r²SCAN with semicore states run on low-density non-crystalline InGaZnO4 (mass density 5.24 g/cm³), Zn atom (bonded to 4 O at 1.94 to 2.07 Å), sample 4, generated by quenching, no defect introduced (remark: such values missed their lab check; a learned potential made the glass) finished: ⁶⁷Zn C_Q = 20.5 MHz